| Compound | System | Theory | Angle between the new bond and the bond to the leaving group [degrees] |
|---|---|---|---|
| intermediate in the aqueous cleavage of the Mo-O bond of MoO2(OH)-OMoO2OH (a cluster model of MoO3) by HF2⁻ with NH4⁺ | 3 further explicit waters, etchant at 1 mol/L, its parts already together, a path on which the metal first binds the new group; at this point: with the bond whole and a new group other than water on the metal | B3LYP-D4/C-PCM | 149 |